Computed values

| Crystal | System | Method | Remark | Result |
|---|---|---|---|---|
| isolated system of one neutral bromine atom and one neutral thallium atom | pair energy minus the sum of the isolated-atom energies, lowest state found | scalar-relativistic r2SCAN | not checked against measurements | two-body interaction energy at 0.8 Å separation 638.9 eV; two-body interaction energy at 0.9 Å separation 393.3 eV; two-body interaction energy at 1 Å separation 245.3 eV |
| (Be, H) co-doped anatase TiO2 (1 Be_Ti + 2 H_i in 16 f.u.) | stress-free P1 structure, lowest-energy arrangement identified | HSE06 on r2SCAN+rVV10 geometries | not checked against measurements | computed energy gap 3.7 eV |
| reaction Hdmap* → dmap* + H* on Cu(111) | Hdmap: 1-dimethylamino-2-propanol, dmap: 1-dimethylamino-2-propoxide | harmonic transition-state theory on r2SCAN+rVV10//rev-vdW-DF2 | the same calculation in rev-vdW-DF2 missed its lab check on barriers | log₁₀ of the forward rate constant kf (s⁻¹) at 200 °C 4.5; log₁₀ of the forward rate constant kf (s⁻¹) at 300 °C 5.9; log₁₀ of the forward rate constant kf (s⁻¹) at 400 °C 6.8; log₁₀(k_−1/s⁻¹), reverse step, per site with θ = 1 for each reacting adsorbate, T = 300 °C 0.7; log10 of the reactive sticking probability at 300 °C -2.5 |
| Ru(0001) bearing 6.0 terrace Cl per nm² | etch step *RuO3 + *Cl → RuO3Cl(g) (the Ru is an adatom, and takes Cl from the terrace), 1.01 nm² supercell | RPBE//r2SCAN+rVV10 | not checked against measurements; a higher saddle may lie on the way; the product is barely a minimum; the saddle may be that of another motion | Ea,rev (from the adsorbed products) 0.00 eV |
| gallium monoarsenide | substitutional Ir on the Ga site (Ir_Ga) | DFT-r2SCAN | - | dNN(Ir–As) at q = +2 2.39 angstrom; displacement of Ir from the lattice site in charge state +2 0.07 angstrom; dNN(Ir–As) at q = +1 2.39 angstrom; displacement of Ir from the lattice site in charge state +1 0.03 angstrom; dNN(Ir–As) at q = 0 2.37 angstrom; displacement of Ir from the lattice site in charge state 0 0.19 angstrom |
| Si-doped polar orthorhombic (Pca2_1) ZrO2 with Si on 6.25% of the cation sites and uncompensated vacancies on 1.56% of the O sites | σ = 0, Zr30Si2O63 SQS (one configuration), monodomain, direction 1 = longest axis, direction 3 = +P defined from the fluorite structure | DFT (LDA) | not checked against measurements | e33 -1.64 C m⁻²; e31 -0.91 C m⁻²; e32 -1.24 C m⁻²; e15 -0.09 C m⁻²; e24 0.95 C m⁻² |
| gaseous HOCO | name: hydroxyformyl radical | ωB97X-D3(BJ) | - | zero-point energy 0.568 eV |
| elementary step IrCl(CO)3* + Zn* → Ir(CO)3* + ZnCl* on Ir(111) | - | r2SCAN+rVV10//rev-vdW-DF2 | this method puts whole depositions too far uphill | surface reaction energy ΔE, each adsorbate in its own cell -0.34 eV |
| rutile TiO2 with 2 Al for Ti and 1 O vacancy in 16 formula units | lowest arrangement found, (001) film at +1% biaxial strain, space group Cm, the ideal rutile cell's axes a ≤ b | DFT-PBEsol | the same calculation in r2SCAN+rVV10 missed its lab check; the rutile cell can't hold a distortion that may lower it; functionals disagree on whether it's polar; the cell is polar, so this may be a frozen ferroelectric's response; r2SCAN+rVV10 missed a lab check of how strain shifts anatase's soft mode; undoped rutile TiO2 comes out much too soft | soft-mode wavenumber along a 60 1/cm; soft-mode frequency ωs in the b direction 60 1/cm; soft-mode frequency ωs in the c direction 92 1/cm; relative contribution of the soft mode to the lattice dielectric constant along a 0.62; relative weight of the soft mode in the phonon part of the permittivity (E ∥ b) 0.62; Δε_soft/ε_ion along c 0.39 |
| amorphous TiO2 with 4.1 OH/nm² | tetrakis(dimethylamido)titanium adsorbed on a full inhibitor layer of bis(dimethylamino)dimethylsilane (bound by SiMe2(NMe2)2 + H* → SiC4H12N* + C2H7N; 2.0 per nm²), lateral cell area 1.46 nm², under 10 Pa of gas | transition-state theory on r2SCAN+rVV10 | not checked against measurements; one patch of a glass that a learned potential made; with estimated vibrations | log10(equilibrium coverage) of the molecularly adsorbed species at 250 °C, as a fraction of sites and with reactions neglected -7.3 |
| gas-phase dissociation IrMe(CO)2 → IrMe(CO) + CO | - | ωB97M-V//ωB97X-D3(BJ) | not checked against measurements | bond cleavage energy at 0 K 1.97 eV |
| gaseous CaF2 | name: calcium difluoride | binary-encounter-Bethe (BEB) theory on Hartree-Fock orbitals with an ωB97M-V threshold | not checked against measurements | total cross section for ionization by electron impact at 100 eV 5.24 Å²; total cross section for ionization by electron impact at 200 eV 4.57 Å²; total cross section for ionization by electron impact at 500 eV 2.91 Å²; total cross section for ionization by electron impact at 1000 eV 1.83 Å² |
| gaseous PtS | name: platinum monosulfide | B2GP-PLYP-D3(BJ)//ωB97X-D3(BJ) | not checked against measurements; includes a large, rough spin-orbit shift | vertical electron affinity EA_v 2.09 eV; adiabatic electron affinity (AEA) 2.12 eV; anion vertical electron detachment energy (VEDE) 2.17 eV |
| gas-phase dissociative electron attachment e⁻ + GeH3(NHtBu) → GeH2(NHtBu)⁻ + H | - | r2SCAN-D4//ωB97X-D3(BJ) | not checked against measurements | thermodynamic energy threshold E_thr at 0 K 1.83 eV |
| low quartz (silicon(IV) oxide) | substitutional Y on the Si site (Y_Si) | DFT-HSE06 | - | dNN(Y–O) at q = +1 2.06 angstrom; displacement of Y from the lattice site in charge state +1 1.57 angstrom; dNN(Y–O) at q = -1 2.06 angstrom; displacement of Y from the lattice site in charge state -1 0.24 angstrom |
| amorphous mixed oxide of indium, gallium and zinc in the atomic proportions 5:1:3 | O atom (bonded to 2 In, 1 Ga and 1 Zn; 3.32 Å from the defect) at an O vacancy holding two H (charge +2; as one H on metal and a hydroxyl; the missing O was bonded to 3 In and 1 Zn; nearest metals In at 2.1 Å, In at 2.1 Å, In at 2.6 Å, Zn at 2.7 Å and In at 3.6 Å) | LAK on r2SCAN geometries | such values missed their lab check; a learned potential made the glass; includes a lasting rearrangement of the glass | ¹⁷O quadrupolar coupling constant C_Q 1.32 MHz |